DFT results

| Formula | Symmetry | System | Theory | Remark | Hole mass (harmonic mean over directions) [m_e] |
|---|---|---|---|---|---|
| orthorhombic Sr3ZrTi2O9 | Cmmm | -0.75% equibiaxial strain in (001) | LDA | doubtful | 1.198 |